At the r2SCAN level, β-lithium phosphate shows a volumetric mass density of 2.51 g/cc, a decomposition energy (negative if stable) of -151 meV per atom and a crystal binding energy relative to isolated atoms of 5.02 eV per atom. In the lab, it shows a density of 2.48 g/cm³ (lithiophosphate, X-ray).
According to the RPA on the spins' coupling (on r²SCAN+U's orbitals), Mn3GeO6 in R3, no. 146 has a FM stabilisation energy in the random-phase approximation (RPA) of -46 meV per magnetic atom.
At the r2SCAN level, TaNi9Sb2 in P4/mmm shows a volumetric mass density of 10.61 g/cc, a decomposition energy (negative if stable) of 30 meV per atom, a crystal binding energy relative to isolated atoms of 4.75 eV per atom and an electronic DOS g(EF) of 0.46 per eV per atom.
According to r²SCAN+rVV10, CsSb5Te8 in C2/m, no. 12 has a K0 of 27 GPa.
According to r2SCAN, TiAsTe in Immm, no. 71 has a rigidity modulus of 70 GPa and a Young modulus of 165 GPa.
According to r2SCAN, iron diboride in Pnma, no. 62 (temperature: 300) has a r2SCAN-BTE phonon thermal conductivity at 300 K, maximised over all directions of 56.94 W/(m K), a κL (avg., isotopically pure, 300 K, r2SCAN-BTE) of 55.82 W/(m K), a four-phonon scattering fraction for heat-carrying modes at 300 K from the Boltzmann transport equation with r2SCAN of 2.0 %, a mean free path above which phonons carry half of the heat at 300 K (Boltzmann transport, r²SCAN) of 79.5 nm, a lattice thermal conductivity κa at 300 K from r2SCAN BTE calculations of 50.54 W/(m K) and a κL along b at 300 K (r2SCAN, phonon BTE) of 56.94 W/(m K).
At the r²SCAN+rVV10 level, InBi in Fm-3m shows a ΔHf of 0.02 eV per atom.
At the r2SCAN level, the Li3CuV4O12 (100) surface in C2, no. 5 (remark: perhaps lowered by a distortion) shows a surface energy of 0.64 J/m2.